When the recoil ejection of Hf from the surface of (-111) surface of monoclinic HfO₂, hydroxylated with 2.3 terminal and 2.3 bridging OH groups per nm², after exchange of OH for F at 3.1 per nm² (Hf launched straight out along the surface normal, 6×Hf-O + 1×Hf-F bonds, 2.01 Å under the highest atom, A = 1.31 nm², T = 0 K) is calculated with r2SCAN meta-GGA (remark: on a coarse k-mesh that may miss the band edges), the theoretical electronic band gap of the surface slab before the recoil impulse is 4.91 eV.
We ran r2SCAN meta-GGA on the recoil ejection of F from the surface of surface formed when 4.7 F atoms per nm² are added to clean Ge(100) with p(2×2) dimer buckling (1.28 nm² slab at 0 K, outermost F launched along the outward normal, 1 bond to substrate Ge) (remark: on a coarse k-mesh that may miss the band edges) and found that its theoretical electronic band gap of the surface slab before the recoil impulse is 0.87 eV.
We ran r2SCAN meta-GGA on the alumina (10-11) surface [R-3c, #167] (corundum-type structure, 15.7 Å slab, with a stepped cut in a cell of 5.13 × 8.46 Å at 95°) (remark: on a k-mesh that may miss the band edges) and found that its theoretical band gap Eg of the slab (surface states included) is 4.66 eV.
When the recoil ejection of H from the surface of H-passivated Si(110) (initially one H per top-layer Si) with HF added at a coverage of 0.8 nm⁻² (H bonded to 1 surface Si atom and 1.14 Å lower than the highest atom, initial velocity along the outward normal, 1.25 nm² supercell, T = 0 K) is calculated with r2SCAN meta-GGA (remark: on a coarse k-mesh that may miss the band edges), the theoretical electronic band gap of the surface slab before the recoil impulse is 2.13 eV.